Formula & Symmetry & Method & Result \\
\hline
La$_{3}$N$_{2}$Br & #194 & DFT-r2SCAN & Br quadrupolar coupling constant C$_{Q}$ (absolute value) 68.7 MHz; highest NQR transition frequency for Br 34.4 MHz \\
PaHCl & #166 & r2SCAN+rVV10 & Cl quadrupolar coupling constant C$_{Q}$ (absolute value) 4.98 MHz; highest NQR transition frequency for Cl 2.49 MHz \\
ZrTaZn$_{6}$ & #123 & DFT-r2SCAN & Ta quadrupolar coupling constant C$_{Q}$ (absolute value) 658 MHz; highest NQR transition frequency for Ta 141 MHz \\
Rb$_{3}$Mn$_{4}$F$_{12}$ & #229 & r2SCAN+U & Mn quadrupolar coupling constant C$_{Q}$ (absolute value) 3.98 MHz; highest NQR transition frequency for Mn 1.20 MHz; electric field gradient V$_{zz}$ at F 9.37 ×10²¹ V/m²; electric field gradient asymmetry η at the fluorine nucleus 0.09 \\
SrGaOsO$_{5}$ & #15 & DFT-r2SCAN & Ga quadrupolar coupling constant C$_{Q}$ (absolute value) 10.1 MHz; highest NQR transition frequency for Ga 5.06 MHz \\
CsKSiTeS2 & C2/m & r2SCAN+rVV10 & K quadrupolar coupling constant C$_{Q}$ (absolute value) 2.01 MHz; highest NQR transition frequency for K 1.06 MHz; electric field gradient V$_{zz}$ at Si -3.08 ×10²¹ V/m²; electric field gradient asymmetry η at the silicon nucleus 0.82; electric field gradient V$_{zz}$ at Te 52.3 ×10²¹ V/m²; electric field gradient asymmetry η at the tellurium nucleus 0.13 \\
CoPt(NH3)4(C2O4)2·4H2O & I222 & r2SCAN+U+rVV10 & Co quadrupolar coupling constant C$_{Q}$ (absolute value) 108 MHz; highest NQR transition frequency for Co 23.1 MHz; electric field gradient V$_{zz}$ at C 3.71 ×10²¹ V/m²; electric field gradient asymmetry η at the carbon nucleus 0.31 \\
Na$_{3}$CrV$_{3}$S$_{8}$ & #160 & DFT-r2SCAN & Cr quadrupolar coupling constant C$_{Q}$ (absolute value) 0.904 MHz; highest NQR transition frequency for Cr 0.452 MHz; electric field gradient V$_{zz}$ at V 2.81 ×10²¹ V/m²; electric field gradient asymmetry η at the vanadium nucleus 0.50; V quadrupolar coupling constant C$_{Q}$ (absolute value) 3.53 MHz; highest NQR transition frequency for V 0.737 MHz \\
LaMgSn & #62 & DFT-r2SCAN & Mg quadrupolar coupling constant C$_{Q}$ (absolute value) 2.45 MHz; highest NQR transition frequency for Mg 0.675 MHz; electric field gradient V$_{zz}$ at Sn 11.7 ×10²¹ V/m²; electric field gradient asymmetry η at the tin nucleus 0.13 \\
Ca$_{3}$Mo$_{2}$Si$_{3}$O$_{12}$ & #230 & r2SCAN+U & O quadrupolar coupling constant C$_{Q}$ (absolute value) 4.00 MHz; highest NQR transition frequency for O 1.14 MHz \\
GdInI & #164 & r2SCAN+rVV10 & In quadrupolar coupling constant C$_{Q}$ (absolute value) 13.1 MHz; highest NQR transition frequency for In 2.14 MHz; electric field gradient V$_{zz}$ at I -5.21 ×10²¹ V/m²; electric field gradient asymmetry η at the iodine nucleus 0.02; I quadrupolar coupling constant C$_{Q}$ (absolute value) 86.7 MHz; highest NQR transition frequency for I 26.0 MHz \\
Ba$_{4}$GaSb & #62 & DFT-r2SCAN & Sb quadrupolar coupling constant C$_{Q}$ (absolute value) 82.7 MHz; highest NQR transition frequency for Sb 24.2 MHz \\
SrCrO$_{4}$ & #14 & DFT-r2SCAN & Cr quadrupolar coupling constant C$_{Q}$ (absolute value) 5.68 MHz; highest NQR transition frequency for Cr 3.23 MHz \\
BiGaO$_{4}$ & #65 & DFT-r2SCAN & Ga quadrupolar coupling constant C$_{Q}$ (absolute value) 15.3 MHz; highest NQR transition frequency for Ga 7.96 MHz \\
BiO(IO3) & Pca21 & r2SCAN+rVV10 & I quadrupolar coupling constant C$_{Q}$ (absolute value) 947 MHz; highest NQR transition frequency for I 284 MHz \\
Rb$_{2}$NiAs$_{2}$ & #63 & r2SCAN+rVV10 & As quadrupolar coupling constant C$_{Q}$ (absolute value) 140 MHz; highest NQR transition frequency for As 70.1 MHz \\
TlCaSbI$_{6}$ & #149 & r2SCAN+rVV10 & I quadrupolar coupling constant C$_{Q}$ (absolute value) 618 MHz; highest NQR transition frequency for I 176 MHz \\
Li4CrSbO6 & C2 & r2SCAN+U & Sb quadrupolar coupling constant C$_{Q}$ (absolute value) 33.1 MHz; highest NQR transition frequency for Sb 8.93 MHz \\
Mg2Co5GaSi2 & P4/mbm & DFT-r2SCAN & Ga quadrupolar coupling constant C$_{Q}$ (absolute value) 6.59 MHz; highest NQR transition frequency for Ga 3.29 MHz; electric field gradient V$_{zz}$ at Si 0.38 ×10²¹ V/m²; electric field gradient asymmetry η at the silicon nucleus 0.95 \\
Ni$_{2}$AuZn$_{4}$ & #139 & DFT-r2SCAN & Zn quadrupolar coupling constant C$_{Q}$ (absolute value) 19.4 MHz; highest NQR transition frequency for Zn 5.80 MHz \\
ScInSn$_{2}$ & #123 & DFT-r2SCAN & In quadrupolar coupling constant C$_{Q}$ (absolute value) 263 MHz; highest NQR transition frequency for In 43.8 MHz; electric field gradient V$_{zz}$ at Sn 11.5 ×10²¹ V/m²; electric field gradient asymmetry η at the tin nucleus 0.00 \\
Ca3CrN3 & P63/m & DFT-r2SCAN & Cr quadrupolar coupling constant C$_{Q}$ (absolute value) 49.7 MHz; highest NQR transition frequency for Cr 24.8 MHz; electric field gradient V$_{zz}$ at N 3.61 ×10²¹ V/m²; electric field gradient asymmetry η at the nitrogen nucleus 0.48; N quadrupolar coupling constant C$_{Q}$ (absolute value) 1.79 MHz; highest NQR transition frequency for N 1.55 MHz \\
Ba2Zn2Ga3 & C2/m & DFT-r2SCAN & Zn quadrupolar coupling constant C$_{Q}$ (absolute value) 15.8 MHz; highest NQR transition frequency for Zn 4.33 MHz \\
Li$_{4}$NiGeO$_{6}$ & #5 & r2SCAN+U & Ge quadrupolar coupling constant C$_{Q}$ (absolute value) 7.02 MHz; highest NQR transition frequency for Ge 1.16 MHz \\
Cs$_{2}$MgGeO$_{4}$ & #7 & DFT-r2SCAN & Ge quadrupolar coupling constant C$_{Q}$ (absolute value) 1.51 MHz; highest NQR transition frequency for Ge 0.241 MHz \\
VPd$_{5}$Al & #123 & DFT-r2SCAN & Al quadrupolar coupling constant C$_{Q}$ (absolute value) 1.92 MHz; highest NQR transition frequency for Al 0.576 MHz \\
C$_{13}$H$_{8}$BrNO$_{3}$S & #2 & r2SCAN+rVV10 & S quadrupolar coupling constant C$_{Q}$ (absolute value) 26.5 MHz; highest NQR transition frequency for S 13.9 MHz; electric field gradient V$_{zz}$ at Br 78.1 ×10²¹ V/m²; electric field gradient asymmetry η at the bromine nucleus 0.14; Br quadrupolar coupling constant C$_{Q}$ (absolute value) 583 MHz; highest NQR transition frequency for Br 293 MHz \\
HfTaCr & #74 & DFT-r2SCAN & Ta quadrupolar coupling constant C$_{Q}$ (absolute value) 611 MHz; highest NQR transition frequency for Ta 118 MHz; electric field gradient V$_{zz}$ at Cr -1.27 ×10²¹ V/m²; electric field gradient asymmetry η at the chromium nucleus 0.27; Cr quadrupolar coupling constant C$_{Q}$ (absolute value) 4.62 MHz; highest NQR transition frequency for Cr 2.34 MHz \\
BaSrRhIn & #160 & r2SCAN+rVV10 & Sr quadrupolar coupling constant C$_{Q}$ (absolute value) 0.954 MHz; highest NQR transition frequency for Sr 0.159 MHz; electric field gradient V$_{zz}$ at Rh 5.70 ×10²¹ V/m²; electric field gradient asymmetry η at the rhodium nucleus 0.00; electric field gradient V$_{zz}$ at In 17.9 ×10²¹ V/m²; electric field gradient asymmetry η at the indium nucleus 0.00 \\
Na$_{4}$In$_{3}$RuO$_{8}$ & #166 & DFT-r2SCAN & Ru quadrupolar coupling constant C$_{Q}$ (absolute value) 197 MHz; highest NQR transition frequency for Ru 59.2 MHz \\
MgMnZrS$_{4}$ & #74 & DFT-r2SCAN & Mn quadrupolar coupling constant C$_{Q}$ (absolute value) 23.0 MHz; highest NQR transition frequency for Mn 6.89 MHz; electric field gradient V$_{zz}$ at Zr -3.78 ×10²¹ V/m²; electric field gradient asymmetry η at the zirconium nucleus 0.23; Zr quadrupolar coupling constant C$_{Q}$ (absolute value) 16.1 MHz; highest NQR transition frequency for Zr 4.77 MHz \\
Zr$_{2}$MnB$_{2}$ & #127 & DFT-r2SCAN & Mn quadrupolar coupling constant C$_{Q}$ (absolute value) 17.4 MHz; highest NQR transition frequency for Mn 5.15 MHz; electric field gradient V$_{zz}$ at B 0.43 ×10²¹ V/m²; electric field gradient asymmetry η at the boron nucleus 0.16; B quadrupolar coupling constant C$_{Q}$ (absolute value) 0.421 MHz; highest NQR transition frequency for B 0.212 MHz \\